We ran r²SCAN on Ca4Ta2O9 (space group P3c1, no. 158) and found that its E_f is -3.32 eV/atom.